crystal; case; functional; remark; energy of the transition state less that on the clean surface, both relative to the gas [eV]
reaction Ru(PhEt)(chd)* → Ru(chd)* + PhEt* on Ru(0001) precovered with 3.8 NH per nm²; 1.59 nm² cell, PhEt: ethylbenzene, chd: 1,3-cyclohexadiene; rev-vdW-DF2; "this method missed its lab check on clean surfaces' barriers; the clean surface's value is doubtful"; 0.35
N₂H₄* → 2 NH₂* on acac-precovered Ir(111) (3.1 acac/nm²); 1.61 nm² cell, acac: acetylacetonate; RPBE//rev-vdW-DF2; "the layer has a lower arrangement that the search missed; the search may have missed a lower arrangement of the layer; the clean surface's cell may differ in width"; 1.38
formation of AlCl₂* and Cl* from AlCl₃* on the Al/Ir-terminated IrAl(110) slab at an initial coverage of 15.6 Ir* per nm²; surface cell area 1.02 nm²; optB88-vdW//rev-vdW-DF2; "the same calculation in rev-vdW-DF2 missed its lab check on clean surfaces' barriers; the clean surface's value is doubtful"; -0.26
surface reaction H₂O₂_ads → OOH_ads + H_ads on Mo(110) with 12.5 × 10¹⁴ cm⁻² of preadsorbed CO; surface cell area 1.12 nm²; optB88-vdW//rev-vdW-DF2; "the same calculation in rev-vdW-DF2 missed its lab check on clean surfaces' barriers; the barrier may be far too high, as the path may not begin at the reactant's lowest pose; only an estimate, as no saddle converged; a reactant or product has no intact minimum; the clean surface's value is doubtful"; 1.05
the reaction Ti(N(CH3)2)3(Cp)* + H* → Ti(N(CH3)2)3* + CpH* on Si-terminated C54-TiSi2(111) precovered with 13.2 H per nm²; 1.82 nm² cell; RPBE//rev-vdW-DF2; "the layer has a lower arrangement that the search missed; the surface itself rearranges; the layer rearranges into a lower form than its reference; the search may have missed a lower arrangement of the layer; may include a further rebuilding of the surface; the clean surface's value is doubtful; the barrier may be too low, as DFT didn't follow the whole path; only an estimate, as no saddle converged; it binds differently on the clean surface; the clean surface's cell may differ in width"; -0.54
cleavage of SiH₂Cl₂* into SiH₂Cl* + Cl* on a NbSi₂(101̄2) slab terminated by Si and pre-covered by 7.8 CH₃O per nm²; surface cell area 1.53 nm²; rev-vdW-DF2; "this method missed its lab check on clean surfaces' barriers; the surface itself rearranges; the layer rearranges into a higher form than its reference, and a lower one may exist; only an estimate, as no saddle converged; it binds differently on the clean surface; further bonds break past the saddle"; 1.95
reaction Rh(hfac)(CO)2* + O* → Rh(CF3C(O)CC(CF3)O)(CO)2* + OH* on Rh(111) precovered with 7.6 O per nm²; 1.57 nm² cell, hfac: hexafluoroacetylacetonate; optB88-vdW//rev-vdW-DF2; "the same calculation in rev-vdW-DF2 missed its lab check on clean surfaces' barriers; the layer has a lower arrangement that the search missed; the barrier may be too high, as the path starts above the reactants' lowest state; the layer rearranges into a higher form than its reference, and a lower one may exist; the search may have missed a lower arrangement of the layer; the clean surface's cell may differ in width"; 3.02
reaction Pt(CH3)3(Cp)* → Pt(CH3)2(Cp)* + CH3* on Si-terminated PtSi(011) (axes b < a < c) precovered with 15.8 Si per nm²; surface cell area 1.58 nm²; RPBE//rev-vdW-DF2; "the surface itself rearranges; the search may have missed a lower arrangement of the layer; it binds differently on the clean surface"; 0.36
reaction H2* + Cl* → HCl* + H* on Si-terminated IrSi(011) (axes b < a < c) precovered with 8.9 Cl per nm²; surface cell area 1.57 nm²; optB88-vdW//rev-vdW-DF2; "the same calculation in rev-vdW-DF2 missed its lab check on clean surfaces' barriers; it binds differently on the clean surface"; 0.86
adsorbed HI splitting into H* and I* on the Al/Co-terminated CoAl (110) facet precovered with 3.3 I per nm²; surface cell area 0.91 nm²; optB88-vdW//rev-vdW-DF2; "the same calculation in rev-vdW-DF2 missed its lab check on clean surfaces' barriers; the saddle is mainly another motion than the bond's breaking; the clean surface's value is doubtful"; -0.17
reaction Ru(acac)2(CO)2* → Ru(acac)2(CO)* + CO* on Al-terminated RuAl(100) precovered with 14.9 Al per nm²; 1.61 nm² cell, acac: acetylacetonate; r²SCAN+rVV10//rev-vdW-DF2; "the same calculation in rev-vdW-DF2 missed its lab check on clean surfaces' barriers; the layer is metastable; the clean surface was searched harder than the layer; it binds differently on the clean surface"; 1.40
reaction CoCp(CO)2* → CoCp(CO)* + CO* on Si-terminated CoSi2(111) precovered with 8.1 Cl per nm²; surface cell area 1.49 nm²; RPBE//rev-vdW-DF2; "the surface itself rearranges; it binds differently on the clean surface"; 0.77